First-principles data

compound, system, theory, remark, gallium-71 quadrupolar coupling C_Q [MHz]
amorphous InGaZnO4 (a-InGaZnO4), "Ga atom (bonded to 4 O at 1.82 to 1.87 Å) (the lower in coupling of 2 such), defect-free, quenched sample 7", HSE06 on r²SCAN geometries, such values missed their lab check; a learned potential made the glass, 7.5
amorphous Ga2O3 (a-Ga2O3), "Ga atom (bonded to 4 O at 1.82 to 1.88 Å) (the 3rd highest in coupling of 3 such), defect-free, quenched sample 4", LAK on r²SCAN geometries, such values missed their lab check; a learned potential made the glass, -14.9
a-InGaZnO (In:Ga:Zn = 1:3:2), "Ga atom (bonded to 4 O; 3.49 Å from the defect) at interstitial H (charge -1; as H on metal; nearest metals Zn at 1.7 Å, In at 1.8 Å, Ga at 2.8 Å, In at 3.2 Å and Zn at 3.2 Å)", HSE06 on r²SCAN geometries, such values missed their lab check; a learned potential made the glass; the structure isn't a minimum in HSE06; usually not the lowest form at this charge, 20.2